Calculated properties

- cleavage of the Si-N bond in Si(NH₂)F₂-N(SiH₃)₂ (Si3N4 cluster model) by aqueous HF in the presence of HCl, reactants plus 3 explicit H2O, preformed etchant complex conc. 1 M, associative mechanism: ωB97M-V/C-PCM//B3LYP-D4 (remark: this method missed its lab check; a structure keeps a stray imaginary mode) Gibbs free energy of the fifth transition state (Si–N bond cleavage) relative to the separated reactants at 25 °C -57.4 kJ mol⁻¹